Simulation summary

compound; system; method; remark; E_vac(with adsorbate) − E_vac(without adsorbate) [eV]
monoclinic ZrO₂(-111) hydroxylated to 4.5 bridged OH groups/nm²; intact adsorbed CO2, adsorbed at an areal density of 0.75/nm²; r2SCAN on r2SCAN+rVV10 geometries; a bond of the surface opens; 0.39
clean β-Si₃N₄(0001) slab; reacted SiHMe3 (split into C2H7Si (on N and Si) and CH3 (on Si)), adsorbed at an areal density of 0.67/nm²; r2SCAN on r2SCAN+rVV10 geometries; "the surface is metastable, as it has a lower form; other products may be lower"; -0.79